Simulation summary

bare Ta(110), surface Ta atom (bonded to 10 Ta, and to 2 O of the adsorbate; 0.1 Å above the adsorbate-free surface's top heavy atom) beside intact adsorbed HCOOH, coverage 0.81 per nm² by RPBE ΔSCF on r2SCAN+rVV10 geometries => binding energy of the Ta 4f7/2 photoemission line (zero at the Fermi level, calibrated using one measured line) 22.34 eV, Ta 4f7/2 binding energy shift relative to the substrate peak 0.77 eV